First-principles data

At the WC level, WMoN2 (Pmc21, #26) (-2.4% biaxial strain in the (010) plane) shows a computed band gap Eg of 0.00 eV.
At the GLLB-SC level, Mg2PBr (R3m, #160) (-3% biaxial strain in the (11-20) plane) shows a computed band gap Eg of 1.86 eV.
At the PBE level, InGa3AlP5 (Cm, #8) (on the lattice of InGa3AlAs5) shows a computed band gap Eg of 0.44 eV.
At the PBE level, lead iron tantalate (Pmm2, #25) (at 1.5 GPa) shows a computed band gap Eg of 0.00 eV.